Computed values

Task: estimate the PBEsol on HSE06 geometries result for a pair made of a Ti dopant on a Hf site and an Y dopant on a Hf site in o-HfO2 [Pca21, #29] (charge 0, spin 1/2, about C1 symmetry, nucleus: Hf with 7 O at 2.03 to 2.25 Å, 2.25 Å from the atom with the most spin) (remark: a lower, rearranged state exists; the electron may be partly the host's own).
Answer: Voronoi spin population of the atom -0.004 electrons

Q: What does LDA give for wurtzite AlN with substitutional Ca (2.08% of cations) and substitutional O (2.08% of anions) (stress-free, one quasi-random Al47CaN47O cell, uniform polarization reversal through the layered hexagonal structure) (remark: not checked against measurements)?
A: The polarisation switching barrier is 184.8 meV per formula unit, the energy difference between the reversed and initial states at fixed dopant positions is 0.0 meV per formula unit and the P_s along c (ΔP/2) is 133.0 μC/cm2.

Task: estimate the GGA-PBEsol result for the band of the Si-O stretch of OH bonded to Si (mixed with the motion of the slab's own bonds; bend of OH bonded to Si; the higher in wavenumber of 2 such; 6 modes per cell) at the reacting site after the step O-H* + MoOCl4 → O-MoOCl3* + HCl on hydroxylated α-cristobalite SiO2(101) (single silanols, 4.9 OH/nm²) (1.6 nm² cell) (remark: the product may have lower forms).
Answer: mean length of the bonds involved in the stretch 1.630 angstrom

Q: What does r2SCAN+rVV10 on rescaled rev-vdW-DF2 geometries give for outward hopping of S at the Si termination of PtSi(011) (axes b < a < c, 1.3 S atoms/nm², from its most stable site 2.37 to 4.73 Å deep to that up to 2.37 Å deep) (remark: not checked against measurements; metastable, as a structure with a displaced host atom lies lower; the saddle leads to a state with a displaced host atom; not the effective barrier, as the route passes a lower minimum that would trap the atom)?
A: The E_TS − E_IS without zero-point energy is 0.49 eV.

Task: estimate the r²SCAN result for an O atom (bonded to 2 In and 1 Zn; to 3 In and 1 Zn without the defect; 3.03 Å from the defect) at an O vacancy with one H 2.2 Å away (charge -1; as H on metal; the missing O was bonded to 2 In and 1 Zn; the metals nearest to the vacant site are In at 1.6 Å, In at 1.8 Å, Zn at 2.3 Å, In at 3.2 Å and In at 3.3 Å) in amorphous indium-zinc oxide (1:1 In:Zn) (remark: not checked against measurements; a learned potential made the glass; the structure isn't a minimum in HSE06; it may ionize in a larger cell; metals trap two of the electrons, and in HSE06 such forms are almost never as stable as charge +1; without the cell's charged background, about 0.2 eV higher per unit of positive charge; with the core hole its sign may differ).
Answer: ΔE_B(O 1s, initial state) with respect to the pristine-film O average -0.31 eV and change in the atom's initial-state O 1s binding energy on introducing the defect -0.29 eV

Task: estimate the DD-r2SCAN result for Ge on Si's site next to Hf on Si's site in β-Si3N4 [P63/m] (net spin 0 μB at charge 0 and 1 μB at charge -1) (remark: one charge is never the lowest (negative U); the pair isn't bound at some charges; such values missed their lab check).
Answer: full width at half maximum of the emission band at 0 K for electron capture at charge 0 0.50 eV and luminescence band width at 0 K for capture of a hole by the defect with charge -1 0.60 eV

Task: estimate the PBEsol on r2SCAN geometries result for Fe on Si's site in CoSi2 [Fm-3m].
Answer: μ(Fe) 1.72 μ_B

Q: What does PBEsol ΔSCF on r2SCAN geometries give for a pair made of a F dopant on an O site and a Hf dopant on a La site in hexagonal La2O3 [P-3m1, #164] (charge +2, on the O site with 6 La at 2.73 Å, atom: Hf with 6 O at 2.04 to 2.20 Å, part of the defect) (remark: such values missed their lab check, which had only other elements; the frozen core may make Hf's shifts 10 to 20% too large)?
A: The Hf 4f core-level binding energy shift relative to substitutional Hf on the La site in charge state +1 is 0.16 eV.